Computed values

DFT-PBEsol gives the (110) surface of KNa2P in Fm-3m (10.1 Å film) an electron affinity (EA) of 2.42 eV. DFT-r2SCAN gives a (11-20)-oriented surface of BaNiF6 (barium hexafluoronickelate(IV)) in R-3m (3.7 Å thick) an electron affinity (EA) of 6.61 eV.